## IrPdGe2 in Pmn21, neutral boron in an interstitial position (B(i)), 32-atom cell, from the pure elements
PBEsol results
defect formation energy: 1.86 eV